Calculated properties

formula & symmetry & case & functional & remark & result \\
\hline
amorphous indium gallium zinc oxide with an atomic ratio of In:Ga:Zn = 4:1:1 & - & metal with a share of the trapped electrons at interstitial H (charge -1; with two electrons trapped on metals) & r2SCAN ΔSCF & not checked against measurements; a learned potential made the glass; without the cell's charged background, about 0.2 eV higher per unit of positive charge; some sites may ionize in a larger cell; some sites aren't minima in HSE06; most sites include a lasting rearrangement of the glass; most sites are probably less stable than at charge +1 & In 3d binding energy minus its mean value in the defect-free film (averaged over 46 In sites) -0.27 eV; lowest In 3d chemical shift from the mean indium binding energy in the defect-free film (46 sites where the atom is indium) -0.92 eV; highest indium 3d binding-energy shift among the 46 sites occupied by indium, with that element's mean in the defect-free film taken as zero 0.61 eV; In 3d core-level shift (CLS) averaged over the 13 sites with 3 O as bonded neighbours and referenced to the mean In binding energy in the defect-free film -0.05 eV; In 3d core-level shift (CLS) averaged over the 23 sites with 4 O as bonded neighbours and referenced to the mean In binding energy in the defect-free film -0.38 eV; In 3d core-level shift (CLS) averaged over the 9 sites with 5 O as bonded neighbours and referenced to the mean In binding energy in the defect-free film -0.34 eV \\
H$_2$O$_2$ adsorbed on the Rh(111) surface with 1.9 preadsorbed EtCp ligands per nm² & - & cell cross-section 1.57 nm^2 & RPBE//rev-vdW-DF2 & the same calculation in rev-vdW-DF2 missed its lab check on clean surfaces & energy of adsorption (negative = exothermic) -0.29 eV \\
amorphous indium gallium zinc oxide with an atomic ratio of In:Ga:Zn = 1:2:1 & - & O atom (bonded to 1 In, 1 Ga and 1 Zn at 1.84 to 2.10 Å), pristine structure from quench run 8 & r2SCAN with semicore states & such values missed their lab check; a learned potential made the glass & ¹⁷O quadrupole coupling constant (C_Q) 4.78 MHz \\
bare Co(0001) & - & N atom (bonded to 2 H and C, and to Co of the surface) of intact adsorbed BuNH2, coverage 1.19 per nm² & RPBE ΔSCF on r2SCAN+rVV10 geometries & its lab check passed, but had no case like this & N 1s binding energy (referenced to the Fermi level, calibrated to one measured line) 399.70 eV \\
ordered Hf$_{0.5}$Zr$_{0.5}$O$_2$ & No. 7 & carbon–yttrium defect pair (CO–YHf), polar orthorhombic phase, alternating Hf and Zr (001) planes, -1 charge state, 4-fold coordinated O site, C1 symmetry & RPBE at r2SCAN's lattice & - & C-O bond distance at the defect site 1.579 Å \\
HfSiO$_4$ & No. 141 & fluorine–vacancy defect pair (FO–VO), charge -1, atom: O with 1 Si at 1.75 Å and 2 Hf at 2.10 to 2.21 Å, 4.8 Å from the defect & HSE06 ΔSCF on r2SCAN geometries & such values missed their lab check & O 1s binding energy shift with respect to the pristine bulk -1.16 eV \\
hydroxylated α-Al$_2$O$_3$(0001) (5.1 terminal OH/nm², 5.1 bridging OH/nm²) & - & surface Al atom (bonded to 4 O, and to N of the adsorbate; 1.6 Å below the adsorbate-free surface's top heavy atom) beside intact adsorbed pyridine, 0.73 nm⁻² coverage & r2SCAN ΔSCF on r2SCAN+rVV10 geometries & a bond of the surface opens & Al 2p3/2 BE shift from the substrate signal 0.36 eV; initial-state Al 2p3/2 chemical shift referenced to the substrate signal 0.15 eV; final-state contribution to the Al 2p3/2 core-level shift relative to the substrate peak 0.21 eV \\
amorphous In-Zn-O with In:Zn = 2:1 & - & O atom (of a hydroxyl; neighbours Zn at 2.05 Å (which has 5 O), In at 2.20 Å (6 O); H at 0.969 Å; 0.97 Å from the defect) at interstitial H (charge +1; as a hydroxyl; nearest metals Zn at 2.4 Å, In at 2.6 Å, In at 2.8 Å, In at 2.8 Å and In at 3.4 Å) & r²SCAN & such values missed their lab check; a learned potential made the glass; includes a lasting rearrangement of the glass & ¹⁷O quadrupole coupling constant (C_Q) -6.67 MHz; quadrupole asymmetry parameter η 0.68 \\
a Ga dangling bond (backed by three N) with Si in place of the Ga near the interface of Si3N4 on the polar faces of Al0.25Ga0.75N & - & 0.6 Å into the Al0.25Ga0.75N from interface 1, the metal face, (0001), of Al0.25Ga0.75N against Si3N4 & r²SCAN & one site in one model; the defect moves or rebonds away from this site; not checked against measurements & passivation reaction energy (negative if exothermic) exchanging atoms with Si and α-Ga (Fermi level at mid-gap of Al0.25Ga0.75N) -0.31 eV \\
Sn-doped 2H-MoS$_2$ (P63/mmc) with 4.17% of Mo sites substituted (7.7×10²⁰ cm⁻³) & - & bulk layered crystal, periodic array of neutral dopants, at the undoped r2SCAN+rVV10 lattice, site symmetry mm2 & r2SCAN+rVV10 & not checked against measurements; another form is close in energy, and other methods may prefer it & mean Δa/a$_0$ (free cell) 0.358 %; fractional change in the c lattice constant if the supercell were relaxed -0.322 %; relative linear expansion perpendicular to c expected on cell optimization 0.698 %; dopant lattice expansion coefficient β = (Δa/a)/N 4.66 Å^3; computed band gap change due to dopant-induced lattice strain alone -0.030 eV \\
near-interfacial nitrogen vacancy in the HfO$_2$/GaN(0001) system & - & 1.5 Å inside GaN from its Ga-polar (0001) interface with HfO$_2$ (interface 1), bonded to 4 Ga & r²SCAN & one site in one model; the defect moves or rebonds away from this site; includes a wider rearrangement of the stack; the same calculation in HSE06 missed its lab check & defect effective U parameter centered on charge state +1 3.13 eV; defect effective U parameter centered on charge state 0 -2.01 eV \\
monoclinic (P21/c) ZrO2 with Ba on 6.25% of the cation sites and Nb on 12.5% of the cation sites & - & stress-free, one quasi-random Zr26Nb4Ba2O64 cell & r²SCAN & not checked against measurements & min(a$_{pc}$, b$_{pc}$, c$_{pc}$) 5.206 Å; intermediate-length cell edge in the pseudocubic setting 5.235 Å; long-axis lattice parameter of the pseudocubic cell 5.361 Å \\
Si$_3$H$_8$* + I* → SiH$_3$SiH$_2$SiH$_2$* + HI* step on Si-terminated MoSi$_2$(112) (tetragonal phase) at 5.6 nm⁻² I precoverage & - & cell cross-section 1.24 nm^2 & r2SCAN+rVV10//rev-vdW-DF2 & not checked against measurements; the surface itself rearranges; the layer rearranges into a higher form than its reference, and a lower one may exist; the search may have missed a lower arrangement of the layer & reaction energy relative to isolated adsorbed species, without coadsorbate interactions 0.57 eV \\
gaseous Hf(CH3)3I & - & - & ωB97X-D3(BJ) & - & electric dipole moment 1.69 D \\
monoclinic β polymorph of Ga$_2$O$_3$ (C2/m) with Ga-site Mn doping (site fraction 8.33%, dopant density 3.2×10²¹/cm³) & - & periodic supercell, dopant charge state q = 0, site next to 6 O, undoped r2SCAN cell parameters, site point group m, SOC not included & HSE06 on r2SCAN geometries & not checked against measurements; another form is close in energy, and other methods may prefer it & centroid of the lowest minority-spin Mn d-derived conduction-band level above the VBM 6.05 eV; bottom of the lowest Mn d level in the minority-spin channel of the conduction band, relative to the valence band maximum 5.74 eV; top of the lowest minority-spin Mn d level in the conduction band above the valence band edge 6.64 eV; electron filling of the lowest spin-minority Mn d-derived level in the conduction band 0.0 %; Mn weight of the lowest minority-spin Mn d level in the conduction band 82 % \\
amorphous In-Ga-Zn oxide (In:Ga:Zn = 2:1:3) & - & Zn atom (bonded to 4 O; 3.82 Å from the defect) at interstitial H (charge -1; as H on metal; nearest metals Zn at 1.7 Å, Zn at 1.7 Å, Zn at 2.6 Å, Zn at 2.7 Å and Zn at 3.0 Å) & LAK on r2SCAN geometries & such values missed their lab check; a learned potential made the glass; usually not the lowest form at this charge; includes a lasting rearrangement of the glass & C_Q(⁶⁷Zn) -16.8 MHz \\
PtAl intermetallic & No. 198 & unsupported (100) film with a thickness of 1.22 nm, made, thickness 10 atomic layers, each face terminated by Al and Pt and cut 0.92 Å above the subsurface Al/Pt layer, ordered O adatoms on the top face only, areal density 4.2 nm⁻² & r²SCAN & - & density of states at the Fermi energy per conductor atom 0.216 states/(eV atom) \\
N(SiH3)3 (TSA) adsorbed on clean palladium (111) & - & coverage 0.95 per nm², reacted: split into Si3NH6 (on Pd) and 3 × H (on Pd), 3 Si-H bonds opened & rev-vdW-DF2 & - & d$_{min}$(Si_ads-Pd_surf) 2.31 Å \\
(110)-oriented silicon with hydrogen surface termination outside the reaction site & - & band of the Si-H stretch of SiH bonded to three Si (2 modes per cell) at the reacting site after the step Ga(CH3)3(g) → Ga(CH3)2* + CH3* (at two bonded surface atoms (bare Si and bare Si)), supercell cross-section 1.3 nm² & PBEsol & the product may have lower forms & mean length of the bonds involved in the stretch 1.514 Å \\
defect complex of Cu_Ga and H near the interface of amorphous SiO$_2$ on amorphous InGaZnO$_4$ & - & 2.8 Å into the a-InGaZnO$_4$ from interface 1 & r²SCAN & one site in one model; one charge is only metastable; the glass itself may hold the carrier; not checked against measurements & E$_t$ − E$_v$ (0/-1), a-InGaZnO$_4$ 1.96 eV \\
SiC & No. 186 & Cr_Si at the Si core of the basal-plane 90° Shockley partial dislocation, 4H polytype, Burgers vector 1/3⟨1-100⟩, line along ⟨11-20⟩, glide plane (0001), core structure: glide set, with the double-period reconstruction, one defect per 12.3 Å of line & dielectric-dependent r2SCAN hybrid on r2SCAN geometries & the same calculation in r2SCAN missed its lab check in Si & binding energy to the dislocation in charge state 0 (positive = attractive) 0.60 eV \\
MgAl2O4 spinel & Fd-3m & Rh on Mg's site & HSE06 & - & nearest-neighbour Rh–O distance, charge state 0 2.05 Å; off-center distance of the Rh dopant, charge state 0 0.00 Å; nearest-neighbour Rh–O distance, charge state -1 2.09 Å; off-center distance of the Rh dopant, charge state -1 0.11 Å; nearest-neighbour Rh–O distance, charge state -3 1.94 Å; off-center distance of the Rh dopant, charge state -3 0.81 Å \\
SnS-type monolayer PbSnTe$_2$ with Sn and Te in the upper half and Pb and Te in the lower half & - & energy-minimized from a polar starting model & HSE06 on r2SCAN+rVV10 geometries & not checked against measurements & E$_{VBM}$ referred to the vacuum level above, on the Γ–X path at 0.83 of its length from Γ -4.618 eV \\
formation of Ta(CH$_2$)(CH$_3$)$_2$Cl$_2$ and H$_2$ from Ta(CH$_3$)$_3$Cl$_2$ and a free H atom via gas-phase abstraction & - & - & ωB97X-D3(BJ) & - & molar reaction entropy Δ$_r$S at T = 298 K and p = 1 bar 32.7 J/(mol K); ZPE contribution to the enthalpy of reaction -8.1 kJ/mol \\